Calculated properties

- (100)-oriented TiZrSi4 surface [Pmma, orthorhombic], t_film = 5.4 Å: r2SCAN meta-GGA average nearest-neighbour interatomic distance 2.500 Å, film thickness (nucleus to nucleus) 3.880 Å, minimum interatomic distance 2.344 Å